## AgCu2I4 (P-42m), +2% biaxial strain in the (110) plane
optB86b-vdW results
average DOS within approximately ±0.2 eV of the Fermi level: 0.801 states/eV per atom

## BaZn2O3 (Immm)
rigid-ion Morse (force field) results
remark: doubtful: it relaxed to a cell whose proportions differ from the given one's by over 8%
B0: 122 GPa